Simulation summary

F-terminated amorphous HfO2 (6.7 F nm⁻²), HfCl4 adsorbed on a full inhibitor layer of aniline (bound by aniline → aniline*; 3.3 per nm²), less one molecule per cell,, slab cell with a surface area of 1.19 nm² | r2SCAN+rVV10 (remark: it binds more strongly between the inhibitors; one patch of a glass that a learned potential made; the slab has a lower form) | shortest distance from the molecule's Hf to the surface's O: 2.21 Å | shortest distance from the molecule's Cl to the surface's Hf: 2.57 Å | shortest distance from the molecule's Hf to the surface's F: 2.01 Å | height of the precursor's Hf above the undisturbed layer's top heavy atom: -2.7 Å | net Bader charge of the adsorbed molecule: -0.05 e
clean TiN (100) facet, reaction RuO4 → RuO3* + O* at a full inhibitor layer of diethyl sulfide (bound by Et2S → C2H5S* + C2H5*; 2.2 per nm²), slab cell with a surface area of 1.78 nm² | r2SCAN+rVV10 (remark: an unconfirmed saddle; other bonds change too) | reacting Ru-O distance at the transition state: 3.08 Å | reacting O-Ti distance at the transition state: 1.73 Å